DFT results

- the reaction HCOOH* → COOH* + H* on Ru(10-15) precovered with 1.2 dmbd per nm², 1.69 nm² cell, dmbd: 2,3-dimethylbutadiene: r²SCAN+rVV10//rev-vdW-DF2 (remark: the same calculation in rev-vdW-DF2 missed its lab check on clean surfaces' barriers) reverse activation barrier from the separately adsorbed products 1.22 eV
- N$_{2}$H$_{4}$* → NH$_{2}$NH* + H* on Ir(111) precovered with 7.8 Cl/nm², surface cell area 1.03 nm²: optB88-vdW//rev-vdW-DF2 (remark: the same calculation in rev-vdW-DF2 missed its lab check on clean surfaces' barriers; the barrier may be too high, as the path starts above the reactants' lowest state; the layer rearranges into a higher form than its reference, and a lower one may exist; the search may have missed a lower arrangement of the layer) reverse activation barrier from the separately adsorbed products 0.86 eV, change in transition-state energy from the clean surface, with both energies relative to the gas 0.41 eV
- splitting of surface-bound AlH(CH$_{3}$)$_{2}$ into surface-bound Al(CH$_{3}$)$_{2}$ and H on the Al/Ir-terminated (110) face of IrAl already carrying 15.6 adsorbed iridium atoms per square nanometer, surface cell area 1.02 nm²: rev-vdW-DF2 (remark: this method missed its lab check on clean surfaces' barriers; an adsorbed state may be short-lived) reverse activation barrier from the separately adsorbed products 0.53 eV
- reaction SiH2Cl2* → SiH2Cl* + Cl* on Si-terminated PtSi(011) (axes b < a < c) precovered with 3.8 CH3 per nm², surface cell area 1.58 nm²: RPBE//rev-vdW-DF2 reverse activation barrier from the separately adsorbed products 1.99 eV, E$_{TS}$ − E(gas-phase reactant) 0.98 eV, change in transition-state energy from the clean surface, with both energies relative to the gas 0.10 eV
- reaction MoCp(CO)2* → Mo(CO)2* + (Cp)* on Mo(110) precovered with 11.4 O per nm², surface cell area 1.75 nm²: optB88-vdW//rev-vdW-DF2 (remark: the same calculation in rev-vdW-DF2 missed its lab check on clean surfaces' barriers; the layer rearranges into a higher form than its reference, and a lower one may exist; the layer has a lower arrangement that the search missed; the barrier may be far too high, as the path may not begin at the reactant's lowest pose; the surface itself rearranges; the saddle is mainly another motion than the bond's breaking) reverse activation barrier from the separately adsorbed products 1.23 eV
- elementary step N(CH$_{3}$)$_{2}$* → CH$_{3}$NCH$_{2}$* + H* on the Si termination of NbSi$_{2}$(10$\bar{1}$2) at 5.9 nm⁻² N precoverage, surface cell area 1.53 nm²: r²SCAN+rVV10//rev-vdW-DF2 (remark: the same calculation in rev-vdW-DF2 missed its lab check on clean surfaces' barriers; the surface itself rearranges; the layer rearranges into a lower form than its reference; the layer has a lower arrangement that the search missed; the barrier may be too low, as DFT didn't follow the whole path) reverse activation barrier from the separately adsorbed products 1.60 eV
- the reaction CH4* → CH3* + H* on Al/Co-terminated CoAl(110) precovered with 6.6 Al(CH3) per nm², 0.91 nm² cell: optB88-vdW//rev-vdW-DF2 (remark: the same calculation in rev-vdW-DF2 missed its lab check on clean surfaces' barriers; the layer rearranges into a higher form than its reference, and a lower one may exist; the barrier may be too high, as the path starts above the reactants' lowest state) reverse activation barrier from the separately adsorbed products 0.58 eV
- H$_{2}$O(ads) → OH(ads) + H(ads) on WSi$_{2}$(112) (tetragonal, Si termination, O precoverage 14.5 nm⁻²), surface cell area 1.24 nm²: rev-vdW-DF2 (remark: this method missed its lab check on clean surfaces' barriers; the surface itself rearranges; the layer rearranges into a lower form than its reference; the layer rearranges into a higher form than its reference, and a lower one may exist; the layer has a lower arrangement that the search missed; may include a further rebuilding of the surface; only an estimate, as no saddle converged) reverse activation barrier from the separately adsorbed products 2.40 eV
- the reaction Si3H8* → SiH3SiH2SiH2* + H* on Co/Si-terminated CoSi(100) precovered with 1.9 (EtCp) per nm², 1.56 nm² cell: r²SCAN+rVV10//rev-vdW-DF2 (remark: the same calculation in rev-vdW-DF2 missed its lab check on clean surfaces' barriers; the barrier may be too low, as DFT didn't follow the whole path; the slab's lower magnetic state isn't used) reverse activation barrier from the separately adsorbed products 1.23 eV, E$_{TS}$ − E(gas-phase reactant) -2.84 eV
- dissociation of adsorbed SiHI$_{2}$ into SiI$_{2}$* and H* on the Ru/Si-terminated (110) surface of CsCl-type RuSi at a F precoverage of 14.4 nm⁻², surface cell area 0.97 nm²: r²SCAN+rVV10//rev-vdW-DF2 (remark: the same calculation in rev-vdW-DF2 missed its lab check on clean surfaces' barriers; the surface itself rearranges; the layer rearranges into a lower form than its reference; an adsorbed state may be short-lived; the layer has a lower arrangement that the search missed; the search may have missed a lower arrangement of the layer; may include a further rebuilding of the surface; the layer is metastable; only an estimate, as no saddle converged) reverse activation barrier from the separately adsorbed products 1.34 eV
- the reaction SiH3Cl* → SiH3* + Cl* on Si-terminated CoSi2(111) precovered with 1.8 PF3 per nm², 1.12 nm² cell: RPBE//rev-vdW-DF2 reverse activation barrier from the separately adsorbed products 1.33 eV, E$_{TS}$ − E(gas-phase reactant) 1.10 eV, change in transition-state energy from the clean surface, with both energies relative to the gas -0.04 eV
- dissociation of adsorbed SiH$_{3}$CH$_{3}$ into adsorbed SiH$_{2}$CH$_{3}$ and adsorbed H on the Si-terminated (011) surface of MnP-type RhSi (b < a < c setting) precovered with 8.8 Cl per nm², surface cell area 1.58 nm²: r²SCAN+rVV10//rev-vdW-DF2 (remark: the same calculation in rev-vdW-DF2 missed its lab check on clean surfaces' barriers) reverse activation barrier from the separately adsorbed products 0.98 eV, E$_{TS}$ − E(gas-phase reactant) -0.41 eV